Computed values

## HfNbMn4 (F-43m)
r2SCAN results
density of states at the Fermi level: 0.51 per eV per atom

## Ti5MnAl2 (I4/mmm, no. 139)
r2SCAN results
density of states at the Fermi level: 0.48 per eV per atom

## Pt4Ga3Ge (Pm, no. 6)
r2SCAN results
density of states at the Fermi level: 0.31 per eV per atom

## Sr6Zn5Al (Cmmm, no. 65)
r2SCAN results
density of states at the Fermi level: 0.67 per eV per atom

## PdRuO4 (Cmmm, no. 65)
r2SCAN results
density of states at the Fermi level: 0.30 per eV per atom

## LaMnAl11 (C2/m, no. 12)
r2SCAN results
density of states at the Fermi level: 0.41 per eV per atom

## Ta2Mn3Co (R-3m)
r2SCAN results
density of states at the Fermi level: 0.46 per eV per atom

## La8Co3Zn2 (P2/m, no. 10)
r2SCAN results
density of states at the Fermi level: 0.67 per eV per atom